We ran r²SCAN on Ba2Mo3As3 (space group P-6m2) and found that its atomic volume is 24.3 Å3/atom.